compound & case & functional & remark & result \\
\hline
chlorine-terminated Si(001)-2×1 surface & reaction SiH4(g) + Cl* → H* + SiH3Cl(g) (exchange with a surface group; the two bonds swap partners) at a surface Si atom, 2.36 nm² cell & ωB97M-V//r2SCAN+rVV10 with a CCSD(T) cluster correction & not checked against measurements & adsorption energy prior to reaction, negative for binding -0.15 eV; reaction energy ΔE, separated reactants → separated products -0.03 eV; reaction energy excluding product desorption (separated reactants to adsorbed products) -0.08 eV \\
amorphous SiO2 with 1.4 free OH per nm² & etch step (*O)2SiF2 + Cl2(g) → (*O)SiClF2 + *OCl (Cl2 breaking the Si-O back bond; once the site has reacted with 1 HF), at the Si that starts bonded to F at 1.58, F at 1.58, O at 1.59 and O at 1.60 Å, whose 1.59 Å bond breaks, 1.45 nm² cell & RPBE//r2SCAN+rVV10 & not checked against measurements; one patch of a glass that a learned potential made; one site of one small amorphous model; the surface is metastable, as it has a lower form & pre-reaction adsorption energy (negative = favorable) 0.17 eV; E(product) − E(separated reactants) 1.32 eV; energy change on forming the product from the separated reactants at the most favourable site identified 1.57 eV \\
clean Ge(001)-(2×1) under +1.5% biaxial strain & reaction Si2H6(g) → SiH3* + SiH3* (dissociative adsorption; the two halves go to facing atoms of two dimer rows) at whichever two nearby dimer atoms give the lowest path (bare Ge and bare Ge), 2.64 nm² cell & rev-vdW-DF2//r2SCAN+rVV10 & not checked against measurements & adsorption energy prior to reaction, negative for binding -0.44 eV; best-site reaction energy, separated reactants to product (best of the sites found) -1.61 eV \\
bare Ir(111) & etch step O3(g) → O (on 1 Ir) + O2 (on 2 Ir) (O3 breaking its O-O bond), 1.02 nm² cell & rev-vdW-DF2//r2SCAN+rVV10 & not checked against measurements & pre-reaction adsorption energy, negative for a bound state -2.47 eV \\
Si$_{0.5}$Ge$_{0.5}$(100)-(2×1), with one H on each dimer atom & etch step H2O2(g) → H2O (near the surface, with no covalent bond to it) + O (on its neighbour Si and the site's own Ge), with the surface's Si-Ge (the named bond) parted (the first reaction of H2O2 near the Ge-Si dimer bond of (*Ge)2(*SiH)GeH), 1.22 nm² cell & RPBE//r2SCAN+rVV10 & not checked against measurements; one random arrangement of the alloy & pre-reaction adsorption energy, negative for a bound state 0.09 eV; E(product) − E(separated reactants) -3.95 eV \\
hydroxylated wurtzite ZnO(10-10), with 3.0 terminal OH, 3.0 bridging OH and 3.0 H2O per nm² & reaction O-H* + ZrCl4 → O-ZrCl3* + HCl (first ligand exchange), 1.34 nm² cell & rev-vdW-DF2//r2SCAN+rVV10 & not checked against measurements; other bonds change too & adsorption energy prior to reaction, negative for binding -1.80 eV; reaction energy ΔE, separated reactants → separated products -0.72 eV; reaction energy excluding product desorption (separated reactants to adsorbed products) -0.73 eV; ΔE$_{des}$ of the gaseous product 0.01 eV \\
hydroxylated α-Al2O3(0001), with 15.3 bridging OH per nm² & reaction O-AlMe2* + O → O-AlMe(CH2)* + OH (hydrogen abstraction by a radical; following O-H* + AlMe3 → O-AlMe2* + CH4; the grafted Al is bonded to one O and one OH of the surface), 1.37 nm² cell & r2SCAN+rVV10 & not checked against measurements & adsorption energy prior to reaction, negative for binding -0.18 eV; reaction energy ΔE, separated reactants → separated products -0.33 eV; energy of reaction from isolated reactants to isolated products, at the best site identified -0.39 eV; reaction energy excluding product desorption (separated reactants to adsorbed products) -0.85 eV; ΔE$_{des}$ of the gaseous product 0.52 eV \\
m-HfO$_2$(-111) (clean) & reaction Hf(NEtMe)4 → Hf(NEtMe)3* + NEtMe* (dissociative adsorption), 1.31 nm² cell & HSE06-D3(BJ)//r2SCAN+rVV10 & not checked against measurements; a more strongly bound state lies off this path & adsorption energy prior to reaction, negative for binding -3.85 eV \\
bare Si(001)-2×1 surface & reaction BH3(g) → BH2* + H* (dissociative adsorption; BH2 goes to the Si atom and H to the P atom) at the two atoms of one dimer (bare Si and bare P), 2.36 nm² cell & HSE06-D3(BJ)//r2SCAN+rVV10 & not checked against measurements; its electronic state is in doubt & adsorption energy prior to reaction, negative for binding -1.73 eV; energy of the product relative to the separated reactants -1.17 eV \\
clean (10-10) face of GaN & reaction GeH4(g) → GeH3* + H* (dissociative adsorption; GeH3 goes to the N atom and H to the Ga atom) at two bonded surface atoms (bare Ga and bare N), 1.32 nm² cell & ωB97M-V//r2SCAN+rVV10 & not checked against measurements & adsorption energy prior to reaction, negative for binding -0.46 eV; energy of the product relative to the separated reactants -2.09 eV; best-site reaction energy, separated reactants to product (best of the sites found) -2.41 eV \\
bare ruthenium (0001) facet & etch step CH3Cl(g) → CH3 (on 3 Ru) + Cl (on 3 Ru) (CH3Cl breaking its C-Cl bond), 1.01 nm² cell & rev-vdW-DF2//r2SCAN+rVV10 & not checked against measurements & pre-reaction adsorption energy, negative for a bound state -0.64 eV; E(product) − E(separated reactants) -2.52 eV \\
hydroxylated monoclinic ZrO2(-111), with 4.5 bridging OH per nm² & reaction O-Hf(NEtMe)3* + H2O → O-Hf(NEtMe)2(OH)* + HNEtMe (co-reactant's ligand exchange; following O-H* + Hf(NEtMe)4 → O-Hf(NEtMe)3* + HNEtMe; the grafted Hf is bonded to two O of the surface), 1.33 nm² cell & RPBE//r2SCAN+rVV10 & not checked against measurements & adsorption energy prior to reaction, negative for binding -0.51 eV; reaction energy ΔE, separated reactants → separated products -1.16 eV; energy of reaction from isolated reactants to isolated products, at the best site identified -1.65 eV; reaction energy excluding product desorption (separated reactants to adsorbed products) -0.35 eV; ΔE$_{des}$ of the gaseous product -0.82 eV \\
β-Si$_3$N$_4$(0001) slab with 6.0 NH$_2$ and 6.0 NH surface sites per nm² & reaction N-SiH2Cl* + NH2 → N-SiHCl* + NH3 (hydrogen abstraction by a radical; following N-H* + SiH2Cl2 → N-SiH2Cl* + HCl; the grafted Si is bonded to one NH of the surface), 1.50 nm² cell & HSE06-D3(BJ)//r2SCAN+rVV10 & not checked against measurements; no other adsorption site was searched & adsorption energy prior to reaction (negative values indicate binding) -0.22 eV \\
clean (110) face of InP & reaction Ga(C2H5)3(g) → Ga(C2H5)2* + C2H5* (dissociative adsorption; Ga(C2H5)2 goes to the P atom and C2H5 to the In atom) at two top atoms that surface each other across a trough (bare In and bare P), 1.47 nm² cell & r2SCAN+rVV10 & not checked against measurements & adsorption energy prior to reaction, negative for binding -1.56 eV; energy of the product relative to the separated reactants -1.45 eV \\
monolayer h-BN & etch step F2(g) → F (near the surface, with no covalent bond to it) + F (on 1 B) (F2 breaking its F-F bond), 1.35 nm² cell & r2SCAN+rVV10 & not checked against measurements & pre-reaction adsorption energy (negative = favorable) -0.29 eV \\
Si(001) 2×1 surface, H-terminated away from the reaction site, with one As atom in the nearest top-layer site of the same kind not bonded to the reaction site & reaction Si2H6(g) → SiH3* + SiH3* (dissociative adsorption) at the two atoms of one dimer (bare Si and bare Si), no H on As, 2.36 nm² cell & rev-vdW-DF2//r2SCAN+rVV10 & not checked against measurements & adsorption energy prior to reaction, negative for binding -0.44 eV; energy of the product relative to the separated reactants -2.51 eV \\